DFT results

Task: estimate the transition-state theory on optB88-vdW//r²SCAN+rVV10 result for the reaction Ru(dmbd)(CO)2* + H2 → Ru(dmbd)(CO)2(H2) (which leaves the surface) on hydroxylated monoclinic ZrO2(-111), with 4.5 bridging OH per nm², carrying the product of Ru(dmbd)(CO)3 → Ru(dmbd)(CO)2* + CO (1.33 nm² cell, gas at 10 Pa) (remark: not checked against measurements).
Answer: log10(r_net / s⁻¹) per site at 150 °C, competing reactions neglected -2.3, log10(r_net / s⁻¹) per site at 250 °C, competing reactions neglected -1.0, log10(r_net / s⁻¹) per site at 350 °C, competing reactions neglected 0.0 and log10(r_net / s⁻¹) per site at 450 °C, competing reactions neglected 0.7

Task: estimate the optB88-vdW//r²SCAN+rVV10 result for the reaction Mo(PhEt)2 → C16H19Mo* + H* (by C-H scission, with the H going to the surface's N; Mo(PhEt)2 = bis(ethylbenzene)molybdenum) on distorted bare cubic TaN(100) surface (1.54 nm² cell) (remark: r2SCAN+rVV10 missed its lab check on barriers; a higher saddle may lie on the way; a structure isn't fully relaxed; its electronic state is in doubt; the adsorbed molecule has a nearly broken bond; the ideal slab's distortion is peculiar to this cell).
Answer: activation barrier relative to the adsorbed state 0.71 eV

Q: What does r²SCAN+rVV10 give for the reaction [C5H7O2]* + Hf(MeCp)2Me2 → Me* + [C5H7O2]Hf(MeCp)2Me* (Hf(MeCp)2Me2 = dimethylbis(methylcyclopentadienyl)hafnium) at a full inhibitor layer of acetylacetone (enol) (bound by Hacac + OH* → C5H7O2* + H2O; 3.3 per nm²) on a-HfO2 (6.7 OH/nm²) (1.19 nm² cell) (remark: not checked against measurements; from a constrained structure, not a true saddle; one patch of a glass that a learned potential made)?
A: The ΔETS (vs. separated reactants) is 2.22 eV and the activation barrier relative to the adsorbed state is 2.92 eV.

Q: What does r²SCAN+rVV10 give for the reaction Ru(tmm)(CO)3 → Ru(tmm)(CO)2* + CO* (Ru(tmm)(CO)3 = tricarbonyl(trimethylenemethane)ruthenium) at a full inhibitor layer of butanethiol (bound by BuSH → C4H9S* + ½ H2; 5.0 per nm²) on Mo(110), with half a layer of O in threefold hollows (2×1) (1.82 nm² cell)?
A: The partial charge of the reacting Mo atom at the transition state from Bader analysis is 0.50 e, the partial charge of the reacting Ru atom at the transition state from Bader analysis is 0.88 e and the partial charge of the reacting C atom at the transition state from Bader analysis is 1.09 e.

Task: estimate the transition-state theory on rev-vdW-DF2//r²SCAN+rVV10 result for HfI4 adsorbed on a full inhibitor layer of pyridine (bound by pyridine → C5H4N* + ½ H2; 4.7 per nm²), less one molecule per cell, on pristine W(110) (1.48 nm² cell) (remark: not checked against measurements; it binds more strongly between the inhibitors; with estimated vibrations).
Answer: log10 of the rate coefficient for molecular desorption in s⁻¹ at 250 °C 10.5 and log10 of the rate coefficient for molecular desorption in s⁻¹ at 350 °C 11.8

Q: What does transition-state theory on r²SCAN+rVV10 give for WOCl4 adsorbed on a full inhibitor layer of aniline (bound by aniline → C6H6N* + ½ H2; 4.5 per nm²) on clean (100) surface of TiN (1.78 nm² cell, gas at 10 Pa) (remark: not checked against measurements; the adsorbed precursor is ionized, so this holds only at about one per cell; with estimated vibrations)?
A: The common logarithm of the fraction of sites occupied by the intact molecule at equilibrium at 400 °C, disregarding reactions is -6.5.

Task: estimate the transition-state theory on HSE06-D3(BJ)//r²SCAN+rVV10 result for the reaction O-H* + MoF6 → O-MoF5* + HF at a full inhibitor layer of acetic acid (bound by AcOH + OH* → C2H3O2* + H2O; 5.4 per nm²) on a-Al2O3 (7.2 OH/nm²) (1.11 nm² cell, gas at 10 Pa) (remark: not checked against measurements; from a constrained structure, not a true saddle; one patch of a glass that a learned potential made; the constraint may raise the top; the inhibitors move aside, over an unknown barrier; the reference layer relaxed to a lower form; the slab has a lower form; the true top may be higher; with estimated vibrations).
Answer: log10 of the reaction probability per surface collision at 400 °C -25.9

Q: What does transition-state theory on optB88-vdW//r²SCAN+rVV10 give for the reaction C2H5S2* → C2H5S* + S* at a full inhibitor layer of 1,2-ethanedithiol (bound by ethanedithiol → C2H5S2* + ½ H2; 6.1 per nm²) on pristine Cu(111) (1.48 nm² cell) (remark: r2SCAN+rVV10 missed its lab check on layers' densities and losses; a surface atom is also pulled from its site; the product can fall back, so it assumes a further step that takes 1 s; the products may lie far above their lowest places; with estimated vibrations)?
A: The log10(r_net / s⁻¹) per site at 150 °C, competing reactions neglected is -6.1, the log10(r_net / s⁻¹) per site at 250 °C, competing reactions neglected is -5.0, the log10(r_net / s⁻¹) per site at 350 °C, competing reactions neglected is -4.2 and the log10(r_net / s⁻¹) per site at 450 °C, competing reactions neglected is -3.7.